Calculated properties

1. CuIr2Sc3 in P4/mmm, neutral Ir-on-Sc antisite (Ir_Sc) (14-fold site), cell size N_atoms = 24: r2SCAN+SOC density of states within about 0.4 eV of the Fermi level 0.446 states/eV per atom
2. Ni4RhHf in F-43m: mBEEF density of states within about 0.4 eV of the Fermi level 1.098 states/eV per atom
3. TaO2(001) in P2_1/c, 7.6 Å slab: r2SCAN+rVV10 density of states within about 0.2 eV of the Fermi level 0.333 states/eV per atom
4. AgCuNa4Cs2O4 in Cmmm: HSE06 hybrid DFT density 4.390 g/cm³, mean distance to the nearest neighbour 2.292 Å, lattice constant a 6.612 Å, lattice constant b 10.26 Å, lattice constant c 6.617 Å, mean distance from Cu to its 2 nearest neighbours 1.809 Å
5. SnBa4S5 in I4/m: ωB97X onset of strong absorption (10 per μm) 6.449 eV, refractive index at 589 nm 1.977, refractive index at 193 nm 2.890, extinction coefficient at 193 nm 0.070
6. MoNiCu in P-6m2, neutral Mo-on-Cu antisite, 36-atom cell, from the pure elements: MACE-MPA-0 (machine-learned potential) formation energy 0.96 eV
7. Ag3Ni5 in Cmmm: r2SCAN meta-GGA (remark: doubtful) orbital moment of the most magnetic element 0.062 μB
8. Cd2OSe in Cmc21, (110) surface, 7.2 Å film: DFT-LDA (remark: doubtful: the cells may differ in a second way, such as a distortion that only some of them made, so their differences needn't come from the stated change) calculated band gap 1.19 eV
9. Ga2Ni2Ca in I4/mmm: GGA-PBEsol (remark: without LO-TO splitting) highest zone-center phonon 243 cm⁻¹
10. Ba2GeTe4 in P2_1/m: r2SCAN meta-GGA bulk modulus 24 GPa
11. MnMg2Cl6, neutral Cl vacancy (V_Cl) (next to 1 Mg and 2 Mn) in a sheet, cell size N_atoms = 27: GGA-PBEsol net spin moment of the cell 14 μB, largest spin moment on one atom 4.441 μB
12. AgPt4(110) in I4/m, 13.3 Å slab: HSE06 hybrid DFT (remark: doubtful: it includes the strain energy of another functional's geometry) surface energy 2.28 J/m²
13. AlAu3Mn2 in P4mm: MACE-MPA-0 (machine-learned potential) bulk modulus 106 GPa
14. GaPtSi in F-43m, Cu at the Si position (Cu_Si), on 1 of 8 sublattice sites: r2SCAN meta-GGA lattice constant a 5.837 Å, mean distance from the doped site to its 4 nearest neighbours 2.619 Å, change in volume per atom -0.423 %
15. IrAl7Pd8 in P1, near pair: GGA-PBEsol (remark: doubtful: the average over energy may be far from the value at the Fermi level itself, and can even change the other way) density of states within about 0.4 eV of the Fermi level 0.366 states/eV per atom
16. CuAgCo2 in R3m: PET-OMat-S (machine-learned potential) (remark: without LO-TO splitting) highest zone-center phonon 285 cm⁻¹
17. B5PAs2Sb2 in Imm2, (010) surface, 6.9 Å film: GGA-PBEsol surface energy 1.47 J/m²
18. Zn3Mg4O7 in Imm2: GGA-PBEsol bulk modulus 170 GPa
19. CoPO4 in Pnma, Ir at the Co position (Ir_Co), on 1 of 8 sublattice sites: r2SCANh (remark: not the ground state; doubtful) calculated widest gap near the Fermi level 0.791 eV, net spin moment of the cell 26 μB, largest spin moment on one atom 3.173 μB
20. PbSrSTe in R3m: LC-ωPBE calculated band gap 6.44 eV
21. Fe3Cr3GeAs2(10-10) in P-62m, 5.1 Å slab: GGA-PBEsol (remark: doubtful) density of states within about 0.2 eV of the Fermi level 1.030 states/eV per atom, spin polarisation near the Fermi level -1.74 %, largest spin moment on one atom 2.921 μB
22. GaCuMn in P6_3/mmc, Fe at the Cu position (Fe_Cu), on 1 of 12 sublattice sites: r2SCAN meta-GGA (remark: doubtful: it includes the strain energy of another functional's geometry) substitution energy 0.41 eV
23. Fe2Mn4GeSi in P-4m2, neutral Si-on-Mn antisite (Si_Mn) (site 3 of 3), cell size N_atoms = 32: optPBE-vdW (remark: doubtful) density of states within about 0.4 eV of the Fermi level 0.762 states/eV per atom, spin polarisation near the Fermi level 57.38 %, net spin moment of the cell 18.99 μB, largest spin moment on one atom 2.728 μB
24. Zn2MgTe3(110) in C222_1, 5.9 Å slab: r2SCAN meta-GGA ionization energy 5.92 eV
25. ZnMgSr2(110) in P4/mmm, 11.0 Å slab: DFT-LDA (remark: doubtful: it includes the strain energy of another functional's geometry) surface energy 0.58 J/m²
26. CsH6AsC2Se2 in C2/c: DD-RSH-CAM calculated widest gap near the Fermi level 4.884 eV, calculated gap between filled and empty levels 4.884 eV
27. Ga4NP2As(11-20) in P3m1, 3.7 Å slab: HLE17 electron affinity 3.95 eV
28. La3NiAlS7 in P63: HSE12 (remark: not the ground state) calculated widest gap near the Fermi level 3.323 eV, calculated gap between filled and empty levels 3.323 eV, largest spin moment on one atom 1.617 μB
29. ZnPt2SrGe, (100) thin film, film thickness ~9 Å, plane indexed on the ordered lattice: HSE06 hybrid DFT (remark: doubtful) density of states within about 0.2 eV of the Fermi level 0.324 states/eV per atom
30. V2TiBaO8 in C2/m, P at the O position (P_O) (site 1 of 3), on 1 of 32 sublattice sites: r2SCAN meta-GGA (remark: doubtful: a label or description may not fit the structure that was computed) mean distance from the doped site to its 2 nearest neighbours 2.022 Å
31. Zr3Hf4N8 in C2/m, neutral N vacancy (V_N) (next to 2 Hf and 3 Zr), 30-atom cell, μi = μi(pure element): PET-MAD-S 1.6 (machine-learned potential) formation energy 3.90 eV
32. Zr2Si in I4/mcm, Bi at the Si position (Bi_Si), on 1 of 8 sublattice sites: DFT-LDA substitution energy 1.75 eV